Calculations on reacted tBuCOOH (turned into C6H13O2 (with CH3 from the slab, on Si)) on TMS-silylated amorphous SiO₂ with 2.1 O-SiMe3 and 2.1 OH per nm² (coverage = 0.69/nm2) with r2SCAN on r2SCAN+rVV10 geometries (remark: one small patch, and a learned potential made the glass; the surface is metastable, as it has a lower form; other products may be lower) yield a shift of the vacuum level by the adsorbate (relative to the adsorbate-free surface) of 0.25 eV.
With r2SCAN on r2SCAN+rVV10 geometries, we obtain for the adsorbed product of the step Ge-H* + AlMe2(OiPr) → Ge-AlMe(OiPr)* + CH4 on 2×1-reconstructed Ge(100) slab with both atoms of every dimer singly H-terminated (coverage = 0.78/nm2) (remark: the product may have lower forms) a shift of the vacuum level by the adsorbate (relative to the adsorbate-free surface) of -0.08 eV.
Calculations on the adsorbed product of the step O-H* + MgCp2 → O-Mg(C5H5)* + CpH on hydroxylated (111)-oriented slab of bixbyite In₂O₃ with 3.4 bridged OH groups per nm² (coverage = 0.56/nm2) with r2SCAN on r2SCAN+rVV10 geometries (remark: the product may have lower forms) yield a shift of the vacuum level by the adsorbate (relative to the adsorbate-free surface) of 0.54 eV.
Calculations on the adsorbed product of the step O-H* + SiH(NMe2)3 → O-SiH(NMe2)2* + HNMe2 on ZrO₂(1̄11) (monoclinic, hydroxylated, bridging OH at 4.5 nm⁻²) (coverage = 0.75/nm2) with r2SCAN on r2SCAN+rVV10 geometries (remark: the product may have lower forms) yield a shift of the vacuum level by the adsorbate (relative to the adsorbate-free surface) of -0.53 eV.
Calculations on reacted Ta(NMe2)5 (turned into C10H31N5Ta (with H from the slab, on O)) on hydroxyl-covered anatase TiO₂(001) with a terminal OH density of 4.7 × 10¹⁴ cm⁻² (coverage = 0.78/nm2) with r2SCAN on r2SCAN+rVV10 geometries (remark: the real surface's full reconstruction is left out; other products may be lower) yield a shift of the vacuum level by the adsorbate (relative to the adsorbate-free surface) of -0.87 eV.
Calculations on intact adsorbed MoO2Cl2 on MgO with a hydroxylated (111) face carrying bridging OH at an areal density of 13.1 nm⁻² (coverage = 1.09/nm2) with r2SCAN on r2SCAN+rVV10 geometries (remark: a bond of the surface opens) yield a shift of the vacuum level by the adsorbate (relative to the adsorbate-free surface) of 2.67 eV.
With r2SCAN on r2SCAN+rVV10 geometries, we obtain for the adsorbed product of the step O-H* + AlMe3 → O-AlMe2* + CH4 on (OH + H)/GaAs(110) (one Ga-OH bond per top Ga, one As-H bond per top As) (coverage = 0.74/nm2) (remark: the surface is metastable, as it has a lower form; the product may have lower forms) a shift of the vacuum level by the adsorbate (relative to the adsorbate-free surface) of 0.25 eV.
With r2SCAN on r2SCAN+rVV10 geometries, we obtain for intact adsorbed GeCl4 on hydroxylated monoclinic HfO2(-111), with 2.3 terminal OH and 2.3 bridging OH per nm² (coverage 0.76 per nm²) (remark: at best metastable, as a reacted form is lower) a shift of the vacuum level by the adsorbate (relative to the adsorbate-free surface) of 0.88 eV.